DFT results

With PBE+D3(BJ), we obtain for a neutral vanadium vacancy defect (next to 6 S) in S2SeTeV2 (#156) (supercell of 36 atoms) an average nearest-neighbor outward relaxation at the defect site of -0.015 Å and a maximum host-atom displacement of 0.446 Å.
With PBEsol, we obtain for a neutral Sn-on-Pb antisite (12-fold site) in O6Pb2SnTi (#99) (supercell of 30 atoms) an average nearest-neighbor outward relaxation at the defect site of -0.009 Å and a maximum host-atom displacement of 0.057 Å.
Calculations on a neutral Zn vacancy (site 1 of 4) in Hg2Zn4S5Se (Cm) (36-atom cell) with PBEsol yield an average nearest-neighbor outward relaxation at the defect site of -0.213 Å and a maximum host-atom displacement of 0.300 Å.
Calculations on a neutral O vacancy defect (site 1 of 2) in O8Si2TaY (#82) (supercell of 24 atoms) with r2SCAN yield an average nearest-neighbor outward relaxation at the defect site of -0.128 Å and a maximum host-atom displacement of 0.132 Å.
With PBEsol, we obtain for a neutral N vacancy defect in δ-NW (#187) (supercell of 36 atoms) an average nearest-neighbor outward relaxation at the defect site of -0.028 Å and a maximum host-atom displacement of 0.060 Å.
With PBEsol, we obtain for a neutral In vacancy defect (11-fold site) in In3Ni2 (#164) (supercell of 30 atoms) an average nearest-neighbor outward relaxation at the defect site of -0.088 Å and a maximum host-atom displacement of 0.323 Å.
With PBE, we obtain for a neutral N-on-C antisite in CHfN3Ti3 (#160) (supercell of 32 atoms) an average nearest-neighbor outward relaxation at the defect site of 0.011 Å and a maximum host-atom displacement of 0.020 Å.
With PBE, we obtain for a neutral Ge vacancy defect in GeSi2Sn (#115) (supercell of 32 atoms) an average nearest-neighbor outward relaxation at the defect site of -0.429 Å and a maximum host-atom displacement of 0.473 Å.
With PBE, we obtain for a neutral O vacancy defect (site 3 of 4) in O8Si3Sn (#5) (supercell of 24 atoms) an average nearest-neighbor outward relaxation at the defect site of -0.334 Å and a maximum host-atom displacement of 0.599 Å.
Calculations on a neutral Li-on-Ag antisite in Ag2Li (#164) (supercell of 27 atoms) with PBE yield an average nearest-neighbor outward relaxation at the defect site of -0.009 Å and a maximum host-atom displacement of 0.029 Å.
With PBEsol, we obtain for a neutral Hf vacancy defect in Hf2N3Nb (#71) (supercell of 30 atoms) an average nearest-neighbor outward relaxation at the defect site of 0.077 Å and a maximum host-atom displacement of 0.138 Å.
With PBE+D3(BJ), we obtain for a neutral Ta-on-Mo antisite (site 1 of 2) in Mo2S8TaW (#25) (supercell of 24 atoms) an average nearest-neighbor outward relaxation at the defect site of 0.028 Å and a maximum host-atom displacement of 0.030 Å.
With PBEsol, we obtain for a neutral Li-on-In antisite in α-LiFeO2-type InLiO2 ((001)-oriented, in-plane biaxial strain of +1.2%, supercell size 32 atoms) an average nearest-neighbor outward relaxation at the defect site of -0.001 Å and a maximum host-atom displacement of 0.256 Å.
With PBE+D3(BJ), we obtain for a neutral Sb vacancy defect (site 3 of 3) in BiSb3Te6 (#1) (supercell of 30 atoms) an average nearest-neighbor outward relaxation at the defect site of -0.073 Å and a maximum host-atom displacement of 0.217 Å.
Calculations on a neutral Si vacancy defect in SiTi (#65) ((010)-oriented, in-plane biaxial strain of +0.8%, supercell size 32 atoms) with PBEsol yield an average nearest-neighbor outward relaxation at the defect site of -0.016 Å and a maximum host-atom displacement of 0.059 Å.
Calculations on a neutral Ge-on-Sb antisite in Ge2SbGaTe5 (P3m1) (36-atom cell) with rev-vdW-DF2 yield an average nearest-neighbor outward relaxation at the defect site of -0.061 Å and a maximum host-atom displacement of 0.150 Å.
With r2SCAN, we obtain for a neutral Zn vacancy in Mg3Zn2O5 (I4/mmm) (50-atom cell) an average nearest-neighbor outward relaxation at the defect site of 0.144 Å and a maximum host-atom displacement of 0.172 Å.
Calculations on a neutral O vacancy defect (site 2 of 4) in GeO8Si3 (#10) (supercell of 48 atoms) with r2SCAN yield an average nearest-neighbor outward relaxation at the defect site of -0.029 Å and a maximum host-atom displacement of 0.193 Å.
With r2SCAN, we obtain for a neutral Th-on-Al antisite in Al4C4Th (#87) (supercell of 27 atoms) an average nearest-neighbor outward relaxation at the defect site of 0.207 Å and a maximum host-atom displacement of 0.319 Å.
With PBE, we obtain for a neutral Zn vacancy defect (site 3 of 4) in CdMgO6Zn4 (#8) (supercell of 36 atoms) an average nearest-neighbor outward relaxation at the defect site of 0.255 Å and a maximum host-atom displacement of 0.399 Å.
Calculations on a neutral Al vacancy (8-fold site) in Ru2CoNiAl4 (R-3m) (32-atom cell) with PBEsol yield an average nearest-neighbor outward relaxation at the defect site of -0.032 Å and a maximum host-atom displacement of 0.076 Å.
Calculations on a neutral Sn vacancy defect in SSe5Sn3 (#157) (supercell of 27 atoms) with r2SCAN+D3(BJ) (remark: doubtful: the cell, or its vacuum, may be too small for this result) yield an average nearest-neighbor outward relaxation at the defect site of 0.157 Å and a maximum host-atom displacement of 0.975 Å.
Calculations on a neutral Te-on-Se antisite (site 2 of 3) in Mo4SSe3Te4 (#156) (supercell of 48 atoms) with r2SCAN+rVV10 yield an average nearest-neighbor outward relaxation at the defect site of 0.061 Å and a maximum host-atom displacement of 0.068 Å.
With PBEsol, we obtain for a neutral Mo vacancy defect in α-MoSi2 (#139) (supercell of 27 atoms) an average nearest-neighbor outward relaxation at the defect site of -0.026 Å and a maximum host-atom displacement of 0.042 Å.
With PBE, we obtain for a neutral O vacancy defect in tetragonal OSZr (supercell of 24 atoms) an average nearest-neighbor outward relaxation at the defect site of 0.028 Å and a maximum host-atom displacement of 0.063 Å.
With PBEsol, we obtain for a neutral Sn vacancy (next to 4 Ge) in SnGe (P3m1) (32-atom cell) an average nearest-neighbor outward relaxation at the defect site of -0.721 Å and a maximum host-atom displacement of 2.242 Å.
Calculations on a neutral Sb-on-Te antisite (site 5 of 6) in BiSbTe2 (P3m1) (36-atom cell) with LDA yield an average nearest-neighbor outward relaxation at the defect site of -0.073 Å and a maximum host-atom displacement of 0.085 Å.
With PBE, we obtain for a neutral W vacancy defect (next to 10 Si) in GeSi5W3 (#8) (supercell of 27 atoms) an average nearest-neighbor outward relaxation at the defect site of -0.061 Å and a maximum host-atom displacement of 0.097 Å.
Calculations on a neutral O vacancy defect (site 3 of 3) in AlMnO3 (#2) (supercell of 30 atoms) with PBE yield an average nearest-neighbor outward relaxation at the defect site of 0.067 Å and a maximum host-atom displacement of 0.191 Å.
Calculations on a neutral Ge vacancy defect (site 4 of 5) in Ge5Si3Sn2 (#8) (supercell of 30 atoms) with PBE yield an average nearest-neighbor outward relaxation at the defect site of -0.657 Å and a maximum host-atom displacement of 2.300 Å.
Calculations on a neutral Sb vacancy in SbSBr (Pnma) (24-atom cell) with PBE+D3(BJ) yield an average nearest-neighbor outward relaxation at the defect site of -0.525 Å and a maximum host-atom displacement of 2.224 Å.
With PBEsol, we obtain for a neutral Ru vacancy defect in Al2Ru (#123) (supercell of 24 atoms) an average nearest-neighbor outward relaxation at the defect site of -0.009 Å and a maximum host-atom displacement of 0.091 Å.